{"formula": "ZrNbRuC", "sg": "P-6m2", "case": "substitutional Ta on the Nb site (TaNb), 1 in 8", "xc": "PBEsol", "N(E) within ~0.4 eV of E_F [states/eV per atom]": 0.602}
{"formula": "Al6P4AsSb", "sg": "Pm", "case": "neutral P vacancy (site 2 of 4), 48-atom cell", "xc": "SCAN+rVV10", "net μ_spin per cell [μB]": 1, "maximum local spin moment [μB]": 0.071}
{"formula": "TiNi9Sb2", "sg": "P4/mmm", "case": "neutral Ni monovacancy (VNi) (site 2 of 4), 48-atom cell, from the pure elements", "xc": "MACE-MPA-0 (machine-learned potential)", "formation enthalpy [eV]": 0.54}
{"formula": "Cs2TcBr6(110)", "sg": "Fm-3m", "case": "11.1 Å film", "xc": "r2SCAN", "specific surface energy [J m-2]": 0.13}
{"formula": "Fe4Co4PtNi", "sg": "P4mm", "case": "substitutional Cr on the Fe site (CrFe) (site 1 of 4), 1 in 16", "xc": "r2SCAN", "unit cell dimension a [Å]": 2.847, "unit-cell edge length c [Å]": 14.53, "mean dopant–neighbour distance over the 8 closest atoms [Å]": 2.487, "atomic volume change ΔΩ/Ω_0 [%]": 0.354}
{"formula": "Ga8PAs6Sb", "sg": "Pm", "case": "substitutional Se on the As site (SeAs) (site 6 of 6), 1 in 12", "xc": "r2SCAN", "unit cell dimension a [Å]": 7.015, "b-axis lattice constant [Å]": 4.064, "unit-cell edge length c [Å]": 13.36, "mean dopant–neighbour distance over the 4 closest atoms [Å]": 2.587, "atomic volume change ΔΩ/Ω_0 [%]": 1.353}
{"formula": "LaPtAs", "sg": "P6_3/mmc", "case": "substitutional Ge on the As site (GeAs), 1 in 12", "xc": "r2SCAN+rVV10", "ΔE_sub [eV]": 0.72}
{"formula": "Cs2RbMnO4(100)", "sg": "Imm2", "case": "9.4 Å film", "xc": "HSE06", "magnetic moment per atom [μB/atom]": 0.25}
{"formula": "In2Ga3P4As", "sg": "Imm2", "case": "neutral P vacancy (site 2 of 4), 30-atom cell, from the pure elements", "xc": "PET-OMat-S (machine-learned potential)", "formation enthalpy [eV]": 1.90}
{"formula": "Ti3Co5", "sg": "Cmmm", "case": "substitutional Sc on the Ti site (ScTi) (10-fold site), 1 in 12", "xc": "r2SCAN", "remark": "doubtful: the cell isn't fully relaxed", "ΔE_sub [eV]": -0.29}
{"formula": "Ba3ZrRu2O9", "sg": "P6_3/mmc", "case": "substitutional S on the O site (SO) (next to 2 Ru), 1 in 18", "xc": "HSE06", "remark": "doubtful: the cell isn't fully relaxed", "ΔE_sub [eV]": 1.89}
{"formula": "Pd4Au5", "case": "(100) film, about 8 Å thick ({110} on the underlying cubic axes), with Cu for the outermost Au", "xc": "PBEsol", "computed energy gap [eV]": 0.00}